Simulation summary

DD-PBE0 on HSE06 geometries predicts that F on O's site next to interstitial F in monoclinic HfO2 [P21/c] (charge +1, spin 1/2, on the O site with 3 Hf at a mean 2.08 Å, about C1 symmetry, nucleus: Hf with 6 O at 2.04 to 2.22 Å and 2 F at 2.22 to 2.43 Å, 2.21 Å from the atom with the most spin) (remark: a lower, rearranged state exists; the isotropic part lacks core polarization) has an isotropic hyperfine coupling constant of ¹⁷⁷Hf of -8.45 MHz and a ¹⁷⁷Hf anisotropic hyperfine parameter b (A∥ = a + 2b) of 0.96 MHz.